Computed values

With r2SCAN+rVV10, we obtain for a CuInP2S6-type monolayer of CuGaP2Se6 at the transition state of uniform reversal with its dipole like the polar form's (dipole pointing up, out-of-plane field D/ε0, positive pointing up, clamped ions) (remark: not checked against measurements) an energy relative to its polar form at 2 V/nm of 103.56 meV per 10-atom cell.